DFT results

crystal & space group & functional & absorption cross section per unit volume of a small sphere in water from 400 to 700 nm [μm²/μm³] & absorption cross section per unit volume of a small sphere in water from 700 to 1350 nm [μm²/μm³] \\
\hline
AmPd2 & Fd-3m & r2SCAN & 15 & 4.4 \\